Calculated properties

## bare Pt(111), one impact of a neutral 6.8 eV Xe atom, incident at 45° from the normal, on a line that passes 1.53 Å from Pt at the top and 1.54 Å from Pt at the top, slab at 0 K, at the moment of the greatest force on the projectile
r2SCAN+rVV10 on r2SCAN geometries results
remark: not checked against measurements; one trajectory, not a mean
potential energy change ΔE_pot from the resting slab and far-off projectile: 2.15 eV